intermetallic Mn3Al10 (P6_3/mmc) was studied in r2SCAN, where its avg. on-site spring constant k of Mn equals 188 N/m and its avg. on-site spring constant k of Al equals 113 N/m.
barium chromium niobium oxide (Ba2CrNbO6) (P6_3/mmc) was studied in r²SCAN+U, where its avg. on-site spring constant k of Ba equals 111 N/m, its avg. on-site spring constant k of Cr equals 349 N/m, its avg. on-site spring constant k of Nb equals 446 N/m and its avg. on-site spring constant k of O equals 181 N/m.
Co2O3 (cobalt sesquioxide) (Pbca) was studied in r²SCAN+U, where its avg. on-site spring constant k of Co equals 495 N/m and its avg. on-site spring constant k of O equals 333 N/m.
Within r²SCAN+U, nickel palladium oxide (Ni3PdO6) (R3) is found to have an avg. on-site spring constant k of Ni of 301 N/m, an avg. on-site spring constant k of Pd of 603 N/m and an avg. on-site spring constant k of O of 230 N/m.